- Cd5S3Se2 (space group Cm, #8): PET-OMat-S (machine-learned potential) formation energy -0.63 eV/atom